At the DFT-HSE06 level, CuAl2Se3I(010) (No. 8) (film 3.9 angstroms in thickness) shows a calculated smallest direct gap of 3.169 eV.
According to WC, hafnium(IV) selenide (HfSe2) (No. 29) has a mean atomic volume of 22.1 A^3/atom.
At the DFT-PBEsol level, La2Cu5PdAl (No. 8) shows an E_form of -0.25 eV per atom.
At the DFT-PBEsol level, copper substituting for chromium (Cu_Cr) in WCr4Ga (No. 216) (1/16 substitution) shows a ΔE_sub of 1.12 eV.
According to DFT-r2SCAN, Pt5AgZn6 (No. 65) has a N(E) within ~0.4 eV of E_F of 0.213 states/eV per atom.
According to DFT (LDA), Zr2CoGa(010) (No. 11) (film 5.6 angstroms in thickness) has a N(E) within ~0.2 eV of E_F of 1.085 states/eV per atom.
According to SevenNet-0 (machine-learned potential), lead substituting for germanium (Pb_Ge) in tetragonal copper cadmium germanium selenide (1/8 substitution) has a ΔE_sub of 0.42 eV.
At the DFT-PBEsol level, the (001) surface of Au3Sn2Ge2 (C2/m) (12.5 Å film) (remark: doubtful) shows a N(E) within ~0.2 eV of E_F of 0.488 states/eV per atom.